A (11-20)-oriented surface of Zr₃Ta₂AlC₂ (P3m1) (film thickness 4.7 Å) was studied in LDA, where its density of states within about 0.2 eV of the Fermi level equals 0.942 states/eV per atom.
In substituting for Zn in LaPdZnGe2 (I-4m2) (1 in 5) was studied in r2SCAN, where its substitution energy equals 0.5 eV.
Lead on the aluminum site (site 1 of 2) in AgAl₄ (I4/m) (substituted fraction x = 1/32) was studied in optB88-vdW, where its density of states within about 0.4 eV of the Fermi level equals 0.375 states/eV per atom.
The neutral germanium vacancy (5-fold site) in Ca₂Cu₄AlGe₃ (P-4m2) (30-site supercell) was studied in HSE12s, where its density of states within about 0.4 eV of the Fermi level equals 0.332 states/eV per atom.
A (110)-oriented surface of ScAg₈Zn₂ (C2/m) (film thickness 11.9 Å) was studied in LDA, where its work function equals 4.2 eV.
Germanium on the phosphorus site (site 3 of 3) in InAl₃P₃As (Pmm2) (substituted fraction x = 1/12) was studied in r2SCAN, where its lattice constant a equals 4.001 Å, its lattice constant b equals 3.965 Å, its lattice constant c equals 11.37 Å, its mean distance from the doped site to its 4 nearest neighbours equals 2.467 Å and its change in volume per atom equals 1.034 %.
A (001)-oriented surface of MgSc₆Ir₅ (Immm) (film thickness 6.9 Å) was studied in PBEsol, where its density of states within about 0.2 eV of the Fermi level equals 0.779 states/eV per atom.
A neutral fluorine interstitial in Cs₃IrF₆ (C2/m) (30-atom host supercell, chemical potentials taken from the elemental phases) was studied in r2SCAN+D3(BJ)-ATM (remark: doubtful: it includes the strain energy of another functional's geometry), where its defect formation energy equals -2.3 eV.